crystal  space group  system  theory  remark  result  measured
hexagonal close-packed Ni  -  -  r2SCAN+rVV10  -  density of states within about 0.4 eV of the Fermi energy 1.403 states/eV per atom; spin polarisation near the Fermi level -78.38 %; highest spin moment of any atom 0.717 μ_B  Ni (fcc, Fm-3m): ordered moment 0.6 μB (for Ni, 0 K, neutron diffraction)
alpha′-CoFe  -  point defect Au$_{Fe}$, 1 out of 16  PBEsol+DMFT  -  largest screened d-shell local moment in the paramagnetic phase 2.398 μ_B; largest instantaneous d-electron local moment 2.667 μ_B  -
half-Heusler LiMgN  -  point defect Pb$_{Li}$, 1 out of 16  Hartree-Fock  doubtful  M$_{tot}$ per cell 0.000 μ_B; highest spin moment of any atom 0.000 μ_B  -
Ga3 In4 N7  I-4m2, #119  -  r2SCAN+SOC  -  calculated largest E$_g$ near the Fermi energy 0.488 eV; calculated energy gap between occupied and unoccupied states 0.488 eV  -